[r²SCAN, with a core hole] Fe2Co4GaSi [R-3m]: mean EB(Co 2p3/2) with the core hole included = 778.68 eV, largest Co 2p3/2 core-level shift between any two sites = 0.05 eV